Compound & System & Method & Remark & Result \\
\hline
amorphous-phase InGaZnO$_{4}$ & O atom (bonded to 1 In, 1 Ga and 2 Zn; 2.78 Å from the defect) at an O vacancy holding one H (charge -1; as H on metal; the missing O was bonded to 1 In and 3 Zn; nearest metals In at 1.4 Å, Zn at 2.2 Å, Zn at 2.4 Å, Zn at 3.0 Å and In at 3.2 Å) & DFT (r2SCAN) & such values missed their lab check; a learned potential made the glass; metals trap two of the electrons, and in HSE06 such forms are almost never as stable as charge +1; includes a lasting rearrangement of the glass & ¹⁷O quadrupole coupling constant (C_Q) 3.69 MHz; electric-field-gradient (EFG) asymmetry η 0.60 \\
amorphous In-Ga-Zn oxide (In:Ga:Zn = 2:1:1) & O atom (bonded to 2 In and 1 Zn; 3.05 Å from the defect) at interstitial H (charge +1; as a hydroxyl; nearest metals Zn at 2.6 Å, In at 2.6 Å, In at 2.6 Å, Zn at 3.0 Å and Ga at 3.0 Å) & HSE06 on r²SCAN geometries & such values missed their lab check; a learned potential made the glass & ¹⁷O quadrupole coupling constant (C_Q) 5.72 MHz \\
amorphous 3:1:2 indium-gallium-zinc oxide & O atom (bonded to 1 In, 1 Ga and 1 Zn; 3.18 Å from the defect) at an O vacancy (charge 0; the missing O was bonded to 1 In, 1 Ga and 2 Zn; nearest metals Ga at 1.7 Å, Zn at 1.8 Å, Zn at 1.9 Å, In at 2.6 Å and Ga at 3.3 Å) & HSE06 on r²SCAN geometries & such values missed their lab check; a learned potential made the glass & ¹⁷O quadrupole coupling constant (C_Q) 4.67 MHz \\